Simulation summary

When tetragonal Ba2MgZnN (space group P4/mmm, No. 123) is calculated with HSE06, the heat of formation is -0.21 eV per atom.

We ran r²SCAN on tetragonal Pb2ZnSnTe4 (space group P4/mmm, No. 123) and found that its heat of formation is -0.31 eV per atom.

When orthorhombic Pt3Au (space group Cmmm, No. 65) is calculated with PET-OMAD-S (machine-learned potential), the heat of formation is 0.04 eV per atom.

We ran PET-MAD-S 1.6 (machine-learned potential) on CaC2-II (space group C2/c, No. 15) and found that its heat of formation is -0.20 eV per atom. As measured, CaC2 (C11, I4/mmm) has a formation enthalpy of -59.8 kJ/mol (298 K).

When trigonal Ca3Ag2Sn2Sb4 (space group P-3m1, No. 164) is calculated with HSE06 (remark: doubtful: it includes the strain energy of another functional's geometry), the heat of formation is -0.56 eV per atom.

When orthorhombic Zn4N2Se (space group Cmcm, No. 63) is calculated with r²SCAN, the heat of formation is -0.03 eV per atom.

We ran r²SCAN on cubic CrFeRhGe (space group F-43m, No. 216) and found that its heat of formation is -0.06 eV per atom.

When trigonal Mg2Pb3SnS6 (space group P3m1, No. 156) is calculated with r²SCAN (remark: doubtful: it includes the strain energy of another functional's geometry), the heat of formation is -0.91 eV per atom.

When monoclinic Sn2SSe3 (space group Cm, No. 8) is calculated with r²SCAN+D3(BJ), the heat of formation is -0.36 eV per atom.

We ran LDA on cubic NaAc2RuSe6 (space group Fm-3m, No. 225) (remark: not the ground state; doubtful: it includes the strain energy of another functional's geometry) and found that its heat of formation is -0.94 eV per atom.

When K2SBr3Cl3 (space group Fmm2) is calculated with PBEsol, the heat of formation is -1.03 eV per atom.

When orthorhombic LaPdPb2 (space group Cmcm, No. 63) is calculated with r²SCAN+SOC, the heat of formation is -0.63 eV per atom.

When trigonal Sr2MgSe3 (space group P-3m1, No. 164) is calculated with PBEsol, the heat of formation is -1.76 eV per atom.

When orthorhombic PdLi4 (space group Immm, No. 71) is calculated with r²SCAN, the heat of formation is -0.20 eV per atom.

When rhombohedral Y4Cu2ZnGa (space group R-3m, No. 166) is calculated with PBEsol, the heat of formation is -0.35 eV per atom.

When tetragonal IrCu8 (space group I4/mmm, No. 139) is calculated with SevenNet-l3i5 (machine-learned potential), the heat of formation is 0.08 eV per atom.

When hexagonal MgInB4 (space group P6/mmm, No. 191) is calculated with HSE06 (remark: doubtful: it includes the strain energy of another functional's geometry), the heat of formation is 0.22 eV per atom.

When Ni3Zn3Ga2 (space group Pmmm) is calculated with r²SCAN, the heat of formation is -0.22 eV per atom.

We ran PBEsol on Pd3Ta2S8 (space group P-3m1) (remark: doubtful: it includes the strain energy of another functional's geometry) and found that its heat of formation is -0.61 eV per atom.

When Ag2In2Te3Se (space group Pc) is calculated with r²SCAN, the heat of formation is -0.41 eV per atom.

We ran PET-OMAD-S (machine-learned potential) on rhombohedral TaNb2Mo4 (space group R3m, No. 160) and found that its heat of formation is 0.31 eV per atom.

When ZrSn3S8 (space group Cm) is calculated with r²SCAN-L (remark: doubtful: it includes the strain energy of another functional's geometry), the heat of formation is -0.79 eV per atom.

When Nb2WVS8 (space group Pmm2) is calculated with HSE06+D3(BJ) (remark: doubtful: it includes the strain energy of another functional's geometry), the heat of formation is -1.16 eV per atom.

We ran PBEsol on tetragonal TaMnRh2 (space group P4/mmm, No. 123) and found that its heat of formation is -0.27 eV per atom.

We ran r²SCAN on tetragonal BaZnGa2Al (space group I-4m2, No. 119) and found that its heat of formation is -0.43 eV per atom.

We ran HSE06 on tetragonal Hf5Os4Co (space group P4/mmm, No. 123) and found that its heat of formation is -0.69 eV per atom.

When tetragonal SrPbBi2 (space group P4/mmm, No. 123) is calculated with PBEsol, the heat of formation is -0.47 eV per atom.

When tetragonal LaAg2GeSb (space group P4/nmm, No. 129) is calculated with MACE-MPA-0 (machine-learned potential), the heat of formation is -0.48 eV per atom.

We ran PET-OMat-S (machine-learned potential) on monoclinic Mn2SiGe (space group P21, No. 4) and found that its heat of formation is -0.28 eV per atom.

When rhombohedral TaAl5 (space group R32, No. 155) is calculated with PBEsol, the heat of formation is -0.19 eV per atom.

We ran HSE06 on tetragonal Pd6AuCu (space group P4/mmm, No. 123) and found that its heat of formation is -0.10 eV per atom.

When Ti5Rh4Pt (space group P4/mmm) is calculated with PET-OMat-S (machine-learned potential), the heat of formation is -0.77 eV per atom.